Calculated properties

- an O vacancy near the interface of HfO2/SiO2 on Si(001) (model 2), 0.8 Å into the amorphous SiO2 from interface 1, the upper (001) face of Si against SiO2: HISS (remark: one site in one model; one charge is only metastable; the same calculation in HSE06 missed its lab check) thermodynamic transition level ε(+2/0) relative to the Si valence band maximum -1.32 eV
- Si monovacancy near the interface between Si4O5N2 and Si(001), 7.7 Å on the Si side of interface 1, site bonded to 4 Si atoms: r2SCAN (remark: one site in one model; one charge is only metastable; the same calculation in HSE06 missed its lab check) thermodynamic transition level ε(-1/-2) relative to the Si valence band maximum 0.82 eV
- an O vacancy with added NH near the interface of SiO2 on Si(001) (model 2), 0.2 Å into the amorphous SiO2 from interface 1: r2SCAN (remark: one site in one model; one charge is only metastable; the passivant doesn't stay bonded at the defect; the same calculation in HSE06 missed its lab check) thermodynamic transition level ε(0/-1) relative to the Si valence band maximum 2.62 eV, thermodynamic transition level ε(0/-2) relative to the Si valence band maximum 1.77 eV, thermodynamic transition level ε(-1/-2) relative to the Si valence band maximum 0.91 eV
- N_Si–H complex near the Si(001)/HfO2 interface, depth 1.8 Å in the Si, upper (001) face against HfO2, interface 1: HISS (remark: one site in one model; a metastable level in HSE06; the passivant doesn't stay bonded at the defect; includes a wider rearrangement of the stack; its depth differs with its charge; the same calculation in HSE06 missed its lab check) thermodynamic transition level ε(-1/-2) relative to the Si valence band maximum 0.57 eV
- N on Si's site with added H near the interface of Si3N4 on Si(001), 4.3 Å into the Si from interface 1: TASK (remark: one site in one model; one charge is only metastable; the passivant doesn't stay bonded at the defect; the same calculation in HSE06 missed its lab check) thermodynamic transition level ε(+2/0) relative to the Si valence band maximum -0.17 eV, thermodynamic transition level ε(+1/0) relative to the Si valence band maximum -0.52 eV